With DFT (r2SCAN), we obtain for Ta at an Al site of the [001] Σ5 (310) symmetric tilt grain boundary in θ-CuAl$_{2}$ (lowest-energy site, one solute atom per 0.91 nm²) a shortest Ta-Al distance from the solute of 2.72 Å, a shortest Ta-Cu distance from the solute of 2.92 Å, a Bader charge of the Ta solute of -0.10 e and a Voronoi volume of the Ta solute of 17.3 Å³.